DFT results

Task: estimate the harmonic transition-state theory on RPBE//rev-vdW-DF2 result for the reaction Ir(C2H4)2(Cp)* → Ir(cyclo[CCHCHCHCH])(C2H4)2* + H* on Ir(211) precovered with 7.7 O per nm² (1.82 nm² surface supercell) (remark: any barrier to entering the layer is left out; may be too fast, as any rise to the separated fragments isn't counted).
Answer: log10 of the reactive sticking probability at 300 °C, assuming no blocking by the layer -15.2

Task: estimate the harmonic transition-state theory on rev-vdW-DF2 result for the surface reaction Ru(dmpd)2* -> Ru(CH3C(CH)CHC(CH2)CH3)(dmpd)* + H* over the (10-15) facet of Ru precovered with 5.9 CO per nm² (1.69 nm² cell, dmpd: 2,4-dimethylpentadienyl) (remark: this method missed its lab check on clean surfaces' barriers; any barrier to entering the layer is left out; may be too fast, as any rise to the separated fragments isn't counted).
Answer: log10 of the reactive sticking probability at 300 °C, assuming no blocking by the layer 0.0

Task: estimate the harmonic transition-state theory on r2SCAN+rVV10//rev-vdW-DF2 result for the elementary step CH3OH* → CH2OH* + H* on Mo(321) precovered with 2.4 cyclopentadienyl groups per nm² (1.67 nm² surface supercell) (remark: the same calculation in rev-vdW-DF2 missed its lab check on clean surfaces' barriers; the layer has a lower arrangement that the search missed; any barrier to entering the layer is left out).
Answer: log10 of the reactive sticking probability at 300 °C, assuming no blocking by the layer -3.6

Q: What does harmonic transition-state theory on RPBE//rev-vdW-DF2 give for the reaction NH3* → NH2* + H* on Rh(211) precovered with 5.6 Cl per nm² (1.07 nm² cell) (remark: the barrier may be too high, as the path starts above the reactants' lowest state; the layer rearranges into a higher form than its reference, and a lower one may exist; any barrier to entering the layer is left out)?
A: The log10 of the reactive sticking probability at 300 °C, assuming no blocking by the layer is -11.5.

Task: estimate the harmonic transition-state theory on RPBE//rev-vdW-DF2 result for the reaction Ti(CH3)2Cp2* → Ti(CH2)(CH3)Cp2* + H* on Si-terminated C54-TiSi2(111) precovered with 5.5 I per nm² (1.82 nm² surface supercell) (remark: the layer rearranges into a higher form than its reference, and a lower one may exist; may be too fast, as any rise to the separated fragments isn't counted).
Answer: log10 of the reactive sticking probability at 300 °C, assuming no blocking by the layer -29.3

Q: What does harmonic transition-state theory on RPBE//rev-vdW-DF2 give for NbF5* → NbF4* + F* on H-precovered, Si-terminated NbSi2(10-12) (9.8 H/nm²) (1.53 nm² surface supercell) (remark: the layer rearranges into a higher form than its reference, and a lower one may exist; may be too fast, as any rise to the separated fragments isn't counted)?
A: The log10 of the reactive sticking probability at 300 °C, assuming no blocking by the layer is -15.3.